Calculated properties

The reaction Sn* + TMEDA(g) → Sn(TMEDA)* (TMEDA = tetramethylethylenediamine) at a top Sn atom (originally bonded to 5 O and 1 F) on fluorinated (110)-oriented rutile SnO2 with a surface fluorine concentration of 9.3 atoms nm⁻² (1.29 nm² cell) was studied in r²SCAN+rVV10 (remark: not checked against measurements; a state may be metastable; its electronic state is in doubt; sensitive to the slab's thickness), where its ΔE_uptake of the ligand equals -0.21 eV. Within r²SCAN on HSE06 geometries, a Ti–Al defect pair (Ti_Ga–Al_Ga) in beta-Ga2O3 (charge 0, spin 1/2, on the Ga site with 6 O at a mean 2.00 Å and the Ga site with 6 O at a mean 2.00 Å, about C1 symmetry, nucleus: O with 2 Ga at 1.82 to 1.93 Å and 1 Ti at 2.01 Å, 2.01 Å from the atom with the most spin) (remark: in a test radical the isotropic part was over 25% off the all-electron value) is found to have a ¹⁷O A_iso of 2.12 MHz and an anisotropic ¹⁷O hyperfine coupling constant b (A∥ = a + 2b) of -1.93 MHz. Within r²SCAN molecular dynamics, a PKA on the B sublattice of BN [F-43m] (bonded to 4 N, 184-atom cell at 0 K, kicked about 3° off [100], 53° from pointing at a bonded neighbour, on a line that passes 0.2 Å from the B atom 3.6 Å ahead) is found to have a maximum kinetic energy of any atom other than the PKA at a recoil energy of 32.6 eV of 6.8 eV and a maximum kinetic energy of any atom other than the PKA at a recoil energy of 35.7 eV of 9.4 eV. Vacancy-mediated migration of Si in ScAl [Pm-3m] (on Al's site, paired with a vacancy of Al) was studied in optB86b-vdW on r²SCAN geometries (remark: not checked against measurements), where its solute–vacancy binding enthalpy at 0 K (positive when the pair is bound) equals 0.28 eV. the elementary step SiH3Cl* → SiH3* + Cl* on CoSi2(111) (Si termination) with PF3 pre-adsorbed at 1.8 per nm² (1.12 nm² cell) was studied in harmonic transition-state theory on RPBE//rev-vdW-DF2, where its log₁₀(k_−1/s⁻¹), reverse step, per site with θ = 1 for each reacting adsorbate, T = 300 °C equals 1.2 and its decadic logarithm of the reactive sticking coefficient at 300 °C in the absence of blocking by the layer equals -12.9. Within harmonic transition-state theory on RPBE//rev-vdW-DF2, the surface reaction ZrI4* + AlH2* → AlH2I* + ZrI3* on Al-terminated D0_23-ZrAl3(110) is found to have a common logarithm of the rate constant of the forward reaction in s⁻¹ per site, at 200 °C and unit coverages of 2.4, a common logarithm of the rate constant of the forward reaction in s⁻¹ per site, at 300 °C and unit coverages of 4.2, a common logarithm of the rate constant of the forward reaction in s⁻¹ per site, at 400 °C and unit coverages of 5.5 and a log₁₀(k_−1/s⁻¹), reverse step, per site with θ = 1 for each reacting adsorbate, T = 300 °C of 2.6. the reaction 1/2 [RhCl(CO)2]2(g) + 1/2 H2(g) → Rh(s) + 2 CO(g) + HCl(g) was studied in rev-vdW-DF2 (remark: this method missed its lab check, putting depositions too far uphill), where its ΔrG at 200 °C, pi = 1 bar for every gas equals 0.20 eV, its ΔrG at 300 °C, pi = 1 bar for every gas equals -0.08 eV and its ΔrG at 400 °C, pi = 1 bar for every gas equals -0.36 eV. The band of the Si-O stretch of OH bonded to Hf and Si (one mode per cell) at the reacting site after the step O-HfCl3* + H2S → O-HfCl2(SH)* + HCl (earlier: HfCl4 binds at O-H and loses Cl as HCl) on SiO2(101) (α-cristobalite, 4.9 single silanols/nm²) (1.6 nm² cell) was studied in GGA-PBEsol (remark: the product may have lower forms), where its average length of the stretching bonds equals 1.686 Å. Within HSE06 on r²SCAN geometries, an O atom (bonded to 3 Ga at 1.82 to 1.93 Å) in amorphous InGaO_x (In/Ga = 1/5) (defect-free, quenched sample 6) (remark: such values missed their lab check; a learned potential made the glass) is found to have a ¹⁷O C_Q of 6.54 MHz. The band of the wag of SiH2 bonded to Cl and O (mixed with the scissor of SiH2 bonded to Cl and O; one mode per cell) at the reacting site after the step O-H* + SiH2Cl2 → O-SiH2Cl* + HCl on hydroxylated α-Al2O3(0001), with 15.3 bridging OH per nm² (1.4 nm² cell) was studied in GGA-PBEsol (remark: not checked against measurements; the product may have lower forms), where its IIR per cell (E ⊥ surface) equals 2.8 km/mol. A S–Mg defect pair (S_C–Mg_Si) in 4H-SiC (4H polytype, charge 0, C3v symmetry, local vibrational mode: the 3rd highest of 3, mostly of atoms other than the defect's Mg, in a phonon gap) was studied in HSE06 at r²SCAN's lattice (remark: its lab check passed, but had no case like this), where its ν_harm equals 698 1/cm. Within HSE06-D3(BJ) on r²SCAN+rVV10 geometries, a bilayer of SnSSe (Se-Sn-S from the bottom) on SnSSe (S-Sn-Se from the bottom) in AbC CaB stacking (sites lettered from the bottom, anions in capitals) (remark: not checked against measurements; sensitive to the layer spacing, which this method didn't relax) is found to have a ΔE relative to AbC AbC stacking of 123.68 meV per unit cell.